Simulation summary

bare Si(001) slab with the (2×1) reconstruction, band of the bend of SiH bonded to two Cl and Ge (the higher in wavenumber of 2 such; one mode per cell) at the reacting site after the step SiH2Cl2(g) → SiHCl2* + H* (at the two atoms of one dimer (bare Ge and bare Ge)), computational cell 2.4 nm² in area by rev-vdW-DF2 (remark: not checked against measurements; the product may have lower forms) → surface-normal component of the infrared intensity per cell 0.3 km/mol
β-Si3N4(0001) with 6.0 NH2 and 6.0 NH per nm², band of the N-H stretch of hydrogen-bonded NH bonded to two Si (the higher in wavenumber of 2 such; one mode per cell) at the reacting site after the step N-H* + SiH2I2 → N-SiH2I* + HI, 1.5 nm² cell by r²SCAN+rVV10 (remark: not checked against measurements; the product may have lower forms) → surface-normal component of the infrared intensity per cell 20 km/mol
a-SiO2 terminated by OH at an areal density of 4.1 nm⁻², band of the Si-O stretch of O bonded to Hf and Si (mixed with the antisymmetric Hf-O stretch of O bonded to Hf and Si; the 3rd highest in wavenumber of 3 such; one mode per cell) at the reacting site after the step O-H* + (O)2HfCl2* → (O)3HfCl* + HCl (earlier: HfCl4 binds at O-H and loses Cl as HCl, then the grafted group loses Cl as HCl to another O-H), computational cell 1.5 nm² in area by DFT-PBEsol (remark: not checked against measurements; one small patch, and a learned potential made the glass; the product may have lower forms) → surface-normal component of the infrared intensity per cell 12 km/mol
hydroxylated monoclinic HfO2(-111), with 2.3 terminal OH and 2.3 bridging OH per nm², band of the antisymmetric C-H stretch of CH2 bonded to C and S (mixed with the antisymmetric C-H stretch of CH3 bonded to C; one mode per cell) at the reacting site after the step OH* + EtSH → SEt* + H2O, 1.3 nm² cell by DFT-PBEsol (remark: not checked against measurements; the product may have lower forms) → surface-normal component of the infrared intensity per cell 2.0 km/mol
hydroxylated α-Al2O3(0001), with 15.3 bridging OH per nm², band of the antisymmetric Si-C stretch of CH3 bonded to Si (mixed with the rock of CH3 bonded to Si; 2 modes per cell) at the reacting site after the step O-H* + SiMe3(NMe2) → O-SiMe3* + HNMe2, 1.4 nm² cell by DFT-PBEsol (remark: not checked against measurements; the product may have lower forms) → surface-normal component of the infrared intensity per cell 2.1 km/mol
(0001) facet of hexagonal wurtzite ZnO hydroxylated to 5.6 bridging OH sites per nm², band of the Mo-O stretch of OH bonded to Mo and Zn (mixed with the skeletal bend at Zn bonded to four O; bend of OH bonded to three Zn; one mode per cell) at the reacting site after the step O-H* + MoO2Cl2 → O-MoO2Cl* + HCl, computational cell 1.1 nm² in area by r²SCAN+rVV10 (remark: not checked against measurements; the slab has an unscreened polarization field; the product may have lower forms) → surface-normal component of the infrared intensity per cell 0.0 km/mol
hydroxylated hexagonal La2O3(0001), with 10.0 OH per nm², band of the bend of OH bonded to three La (mixed with the skeletal bend at OH bonded to three La; antisymmetric La-O stretch of OH bonded to three La; the 6th highest in wavenumber of 6 such; 10 modes per cell), 1.2 nm² cell by r²SCAN+rVV10 (remark: not checked against measurements; one of several forms of this termination; less sure, as it couples to atoms that were held) → surface-normal component of the infrared intensity per cell 44 km/mol
clean AlAs(110), band of the skeletal bend at C bonded to As and three C (mixed with the bend of AsH bonded to Al and C; bend of AsH bonded to three Al; the 2nd highest in wavenumber of 3 such; one mode per cell) at the reacting site after the step AsH2C(CH3)3(g) → AsHC(CH3)3* + H* (at two bonded surface atoms (bare Al and bare As)), computational cell 1.4 nm² in area by rev-vdW-DF2 (remark: not checked against measurements; the product may have lower forms) → surface-normal component of the infrared intensity per cell 0.2 km/mol